First-principles data

According to r2SCAN+rVV10, an MFM capacitor at V = 0 (film: Pca21 Hf0.5Zr0.5O2 (001), both electrodes: Mo (110)) (8 cation planes thick, ordered alloy, bcc Mo strained to fit the film, abrupt single-domain model, polarization counted from cubic fluorite, with Ta in place of all the outermost cations and 1/2 O added for each outermost cation at its top interface, polarized away from the top interface) (remark: not checked against measurements) has an E_z in the film (+z along the out-of-plane polarization) of -3.1 MV/cm.
According to TASK on r2SCAN+rVV10 geometries, a shorted capacitor of polar (Pca21) Hf0.5Zr0.5O2 (001) between W(110) electrodes (8 cation planes thick, ordered alloy, bcc W strained to fit the film, abrupt single-domain model, polarization counted from cubic fluorite, with 1 O added for each outermost cation at its top interface, polarized toward the top interface) (remark: not checked against measurements) has an E_z in the film (+z along the out-of-plane polarization) of -0.3 MV/cm.
At the PBEsol on r2SCAN+rVV10 geometries level, a parallel-plate capacitor of wurtzite-type Al0.67Sc0.33N(0001) with both Pt(111) plates grounded (8 cation planes thick, ordered alloy with zigzag chains of the rarer cation, fcc Pt strained to fit the film, abrupt single-domain model, with 1/3 N added for each outermost cation at its top interface, polarized away from the top interface) (remark: not checked against measurements) shows an E_z in the film (+z along the out-of-plane polarization) of -0.6 MV/cm.
According to LDA on r2SCAN+rVV10 geometries, a parallel-plate capacitor of wurtzite-type GaN(0001) with both Pd(111) plates grounded (8 cation planes thick, fcc Pd strained to fit the film, abrupt single-domain model) (remark: not checked against measurements) has an E_z in the film (+z along the out-of-plane polarization) of -1.2 MV/cm.
At the r2SCAN+rVV10 level, an MFM capacitor at V = 0 (film: Pca21 Hf0.5Zr0.5O2 (111), both electrodes: Ru (0001)) (6 cation planes thick, ordered alloy, hcp Ru strained to fit the film, abrupt single-domain model, polarization counted from cubic fluorite, with W in place of all the outermost cations and 1 O added for each outermost cation at its top interface, polarized away from the top interface) (remark: not checked against measurements; the film became distorted at an interface) shows an E_z in the film (+z along the out-of-plane polarization) of 1.6 MV/cm.